Computed values

| compound | symmetry | case | expt. | functional | remark | result |
|---|---|---|---|---|---|---|
| MgV4O10 | P-1 | - | - | Boltzmann equation in r2SCAN+U | - | relative contribution of phonon coherences to the lattice thermal conductivity at room temperature (BTE, r2SCAN+U) 5.00 %; average frequency-normalised phonon broadening at room temperature from r2SCAN+U Boltzmann transport calculations 1.80 % |
| Mg-Pd-Bi compound Mg3Pd4Bi | Im-3m | - | - | r2SCAN, with independent particles | - | extinction coefficient κ of the film at a wavelength of 193 nm 1.48; n (film, λ = 193 nm) 1.21 |
| chalcopyrite AgGaSe2 | I-42d | - | - | a fit to the RPA's screening (on r2SCAN's bands) | - | inverse screening radius 1.21 Å⁻¹ |
| SrTiSi2O7 | Cmcm | - | - | r2SCAN | - | magnetization M 0.00 μ_B/atom |
| CaTa2O6 | Pnma | - | - | r2SCANh | without LO-TO splitting | highest phonon wavenumber at q = 0 (without LO–TO splitting) 921 cm-1 |
| LuYO2(O2) | Cm | temperature: 300 | - | Boltzmann equation in PET-MAD, on a structure that the potential relaxed and DFT didn't | - | mean LTC at room temperature (phonon Boltzmann equation, machine-learned force field) 12.69 W/m-K; maximum directional lattice thermal conductivity κ_lat at room temperature (BTE with MLIP force constants) 14.42 W/m-K; lowest directional lattice thermal conductivity at room temperature from the Boltzmann transport equation with a machine-learning interatomic potential 9.93 W/m-K; κph anisotropy ratio (max/min, 300 K, MLFF + BTE) 1.45; isotopically pure mean κL at room temperature (MLIP, BTE) 12.70 W/m-K; average phonon broadening relative to mode frequency at room temperature from the BTE with a machine-learning force field 1.40 % |
| Cs2KTa(O2)4 | I-42m | - | - | crystal optics for second-harmonic generation (r2SCAN's bands, shifted to HSE06's gap) | - | double refraction for 1064 nm light 0.005 |
| scandium copper germanide (ScCuGe) | P-62m | - | - | r2SCAN | - | magnetization M 0.00 μ_B/atom |
| calcium iron titanium oxide (CaFe3Ti4O12) | Im-3 | - | - | derived from Berry phases for the Born charges (r2SCAN+U) | - | largest principal Born effective charge of Ti 6.73 e |
| Ba4In2Te2Se5 | P4/mbm | - | - | r2SCAN | - | G-modulus 16 GPa; Young's modulus E 40 GPa |
| neodymium telluride (Nd3Te4) | I4/mmm | - | Nd3Te4 (cubic, I-43d): density = 7.41 g/cm³ (theoretical density) | r2SCAN | - | crystal density 6.19 g/cm3; formation energy with respect to competing phases 39 meV/atom; N(EF) 0.30 per eV per atom |
| Li-Gd-Sn compound LiGdSn2 | Cmcm | - | - | r2SCAN | - | theoretical energy band gap 0.00 eV |